First-principles data

According to LDA, a sheet of H₃CdSI₃ (No. 1) (1L) has a theoretical VBM–CBM gap of 2.73 eV.